Computed values

When beta-NaFeO2-type LiGaS$_2$ is calculated with r2SCAN, the modulus of the gallium nuclear quadrupole coupling e²Qq/h is 2.16 MHz and the highest Ga NQR frequency is 1.10 MHz.
When tetragonal Ca$_3$La$_4$ in I4/mmm, tetragonal is calculated with r2SCAN, the single-crystal elastic constant C11 is 41.9 GPa, the single-crystal elastic constant C12 is 3.4 GPa, the single-crystal elastic constant C13 is 16.2 GPa, the single-crystal elastic constant C33 is 27.4 GPa, the single-crystal elastic constant C44 is 18.6 GPa and the single-crystal elastic constant C66 is 6.4 GPa.
When orthorhombic Ca$_2$Au$_2$Bi in Cmmm, orthorhombic is calculated with r2SCAN+rVV10, the reflectance trough wavelength is 520 nm and the dip reflectivity R$_{dip}$ is 41 %.
We ran r2SCAN+U on triclinic Mn$_3$Nb(PO$_4$)$_4$ in P1, triclinic and found that its first-order pressure coefficient of the electronic gap is 9.6 meV/GPa, its calculated hydrostatic deformation potential of the gap (dE_g/dlnV) is -0.42 eV, its calculated volume deformation potential of the minimum direct band gap is -0.37 eV, its slope of ln(magnetic moment) vs. ln(volume) is 0.04 and its B is 44.0 GPa.
We ran r2SCAN on monoclinic Hg$_6$Si$_2$O$_7$ in C2/m, monoclinic and found that its ⟨q$_{Bader}$⟩(Hg) is 0.59 e, its ⟨q$_{Bader}$⟩(Si) is 3.31 e and its ⟨q$_{Bader}$⟩(O) is -1.45 e.
When monoclinic LiOH·H$_2$O in C2/m, monoclinic is calculated with r2SCAN+rVV10, the single-crystal elastic constant C46 is 6.0 GPa.
We ran r2SCAN on hexagonal Sc$_2$FeGa$_3$ in P6$_3$/mmc, hexagonal and found that its volume per atom is 16.5 Å^3/atom.
When orthorhombic W$_3$Mo$_5$ in Cmmm, orthorhombic is calculated with r2SCAN, the density of states at the Fermi level with spin-orbit coupling is 0.46 per eV per atom.
We ran r2SCAN on orthorhombic Sr$_6$MgPd in Amm2, orthorhombic and found that its B is 13.7 GPa.
We ran r2SCAN+rVV10 on monoclinic TaV$_2$Se$_6$ in C2/m, monoclinic and found that its spin contribution to the total magnetic moment with SOC is 2.92 μB per formula unit.
When 121Sb Mössbauer spectroscopy of rhombohedral RbCu$_2$SbBr$_6$ in R$\bar{3}$, rhombohedral is calculated with r2SCAN+rVV10, the Sb isomer shift relative to InSb is -9.58 mm/s, the electric quadrupole interaction parameter eQV_zz for antimony is 0.59 mm/s, the V$_{zz}$(Sb) is -1.35 ×10²¹ V/m² and the EFG asymmetry parameter η at the Sb site is 0.00.
We ran r2SCAN+rVV10 on rhombohedral K$_3$BiPu$_3$Se$_8$ in R$\bar{3}$m, rhombohedral and found that its V$_{zz}$(K) is -1.15 ×10²¹ V/m², its EFG asymmetry parameter η at the K site is 0.77, its modulus of the potassium nuclear quadrupole coupling e²Qq/h is 1.67 MHz, its highest K NQR frequency is 0.915 MHz, its V$_{zz}$(Bi) is -11.2 ×10²¹ V/m² and its EFG asymmetry parameter η at the Bi site is 0.00.